Simulation summary

When the 197Au Mössbauer spectrum of Au2Se4SiSr (space group I222) is calculated with r²SCAN+rVV10, the gold quadrupole splitting Δ is -4.18 mm/s, the EFG Vzz (Au) is -39.5 ×10²¹ V/m² and the EFG asymmetry (Au) is 0.01.